Calculated properties

crystal	symmetry	method	net magnetic moment μ [μ_B/atom]
orthorhombic Ac₂NiPd	Pmma	DFT (r2SCAN)	0.00